{"compound": "molybdenum (Mo)", "space_group": "Im-3m", "system": "P–vacancy complex, vacancies in equilibrium, under 1 bar each of PH3 and H2, if no compound forms", "method": "DFT-r2SCAN", "remark": "not checked against measurements; beyond the dilute limit, so only a formal value", "log10 of the equilibrium concentration of dissolved P in atoms per host atom at 100 °C": 1.6, "log10 of the equilibrium concentration of dissolved P in atoms per host atom at 400 °C": 1.6, "log10 of the equilibrium concentration of dissolved P in atoms per host atom at 800 °C": 1.8}
{"compound": "IrAl", "space_group": "Pm-3m", "system": "interstitial P, under 1 bar each of PH3 and H2, if no compound forms", "method": "PBEsol on rescaled r2SCAN geometries", "remark": "not checked against measurements; the real crystal is probably full of vacancies, unlike this ideal one; the small cell strains the interstitial, raising its energy", "log10 of the equilibrium concentration of dissolved P in atoms per host atom at 100 °C": -83.6, "log10 of the equilibrium concentration of dissolved P in atoms per host atom at 400 °C": -45.8, "log10 of the equilibrium concentration of dissolved P in atoms per host atom at 800 °C": -28.2}